Q: What does TASK give for N_O defect near the interface between amorphous SiO2 and the amorphous InGaZnO4 beneath it (layer: amorphous InGaZnO4, distance from interface 1: 0.8 Å, bonded atoms: 1 Ga + 1 In + 1 Si) (remark: one site in one model; a metastable level in HSE06; the glass itself may hold the carrier; includes a wider rearrangement of the stack; not converged with the cell's size; an unsure charge correction; the same calculation in HSE06 missed its lab check)?
A: The (+5/+4) charge transition level above the a-InGaZnO4 VBM is 2.36 eV and the (+4/+3) charge transition level above the a-InGaZnO4 VBM is 0.75 eV.